| compound | symmetry | system | method | remark | result |
|---|---|---|---|---|---|
| molybdenite (moly disulfide) | P6_3/mmc | defect pair of Ti on the Mo site and a S monovacancy, 2H, expt. lattice, 0 charge state | r²SCAN | the ground state's spin is unsure | average Bader charge of 2 Mo atoms 4.0 Å from the defect center 1.23 e; average Bader charge of 2 S atoms 4.1 Å from the defect center -0.64 e |
| diamond cubic elemental silicon | Fd-3m | defect pair of a substitutional S dopant and a substitutional Se dopant, spin state with total moment 1 μB for defect charge +1 and 0 μB for defect charge 0 | r²SCAN | depends on the cell's size; such values missed their lab check | full width at half maximum of the emission band at 0 K for electron capture at charge +1 0.04 eV; photoluminescence linewidth at 0 K for recombination of a valence-band hole with the defect in charge state 0 0.04 eV |
| bare bixbyite Y2O3(111) | - | O atom (bonded to C, and to Y of the surface) of intact adsorbed HCOOH, coverage 0.52 per nm² | PBEsol ΔSCF on r2SCAN+rVV10 geometries | not checked against measurements; at best metastable, as a reacted form is lower | ΔBE(O 1s) vs. O bonded to C in HCOOH(g) -3.51 eV |
| C at the W Σ3 (112) symmetric tilt GB with [1-10] tilt axis (bcc) | - | area per solute atom of 0.74 nm² | r²SCAN | only its sign was checked against measurements | free-surface minus interface segregation energy per solute atom (Rice-Wang, negative = embrittling), with the most stable site on either fracture surface -0.39 eV; change in the Griffith work of interfacial separation due to the solute (most stable site on either fracture surface) -0.08 J/m2 |
| monoclinic zirconium(IV) oxide | P2_1/c | defect pair of C on the O site and Ge on the Zr site, charge +1, spin 1/2, on the O site with 4 Zr at a mean 2.21 Å, about C1 symmetry, nucleus: C with 1 O at 1.41 Å, 1 Ge at 1.90 Å and 2 Zr at 2.33 to 2.72 Å, part of the defect and with the most spin | r2SCAN on HSE06 geometries | this charge is never the stable one; in a test radical the isotropic part was over 25% off the all-electron value | isotropic HFCC for ¹³C 170 MHz; anisotropic ¹³C HFC A_aniso (A∥ = A_iso + 2A_aniso) 70.3 MHz |
| zincblende gallium monoarsenide | F-43m | Rh on the Ga site, most favourable atomic arrangement for each defect charge | r²SCAN | the spin is unsure | acceptor level (0/-1) above Ev 0.56 eV; shift per unit pressure of the (0/-1) defect level measured from the valence band edge, ET − EV 10 meV/GPa; d[EC − ε(0/-1)]/dP 100 meV/GPa |
| ordered Hf0.5Zr0.5O2 | Pc | defect pair of La on the Hf site and Y on the Hf site, polar orthorhombic phase, Hf and Zr in alternate (001) planes, charge -1, spin 1/2, about C1 symmetry, nucleus: O with 2 Hf at 2.05 to 2.14 Å and 1 Zr at 2.16 Å, 4.58 Å from the atom with the most spin | HSE | this charge is never the stable one | ¹⁷O HFC principal value Aii (lowest in magnitude) 0.13 MHz; intermediate-magnitude principal value of the ¹⁷O hyperfine tensor 0.23 MHz; principal component of A(¹⁷O) with the largest absolute value -11.7 MHz; core spin-polarisation contribution to A_iso(¹⁷O) 3.29 MHz |
| ZrSi2 | Cmcm | free-standing 0.73 nm thick (001) film, 4 atomic layers, 300 K, current along [1-10] | RPBE on rescaled r2SCAN geometries | not checked against measurements | width-normalised ballistic conductance for a chemical potential shift of -0.2 eV 4.30 G₀/nm; width-normalised ballistic conductance for a chemical potential shift of -0.1 eV 4.99 G₀/nm; width-normalised ballistic conductance for a chemical potential shift of +0.1 eV 4.38 G₀/nm; width-normalised ballistic conductance for a chemical potential shift of +0.2 eV 3.89 G₀/nm |